First-principles data

Calculations on an O atom (bonded to 1 In, 1 Ga and 1 Zn; 3.27 Å from the defect) at interstitial H (charge +1; as a hydroxyl; nearest metals In at 2.4 Å, In at 2.7 Å, Zn at 2.8 Å, Ga at 2.8 Å and In at 2.9 Å) in InGaZnO4 in the amorphous state with r²SCAN (remark: not checked against measurements; a learned potential made the glass; without the cell's charged background, about 0.2 eV higher per unit of positive charge; with the core hole its sign may differ) yield an initial-state contribution to the O 1s binding energy shift from the average over O atoms in the defect-free film of -0.17 eV and an initial-state ΔBE(O 1s) vs. the same atom without the defect of 0.22 eV.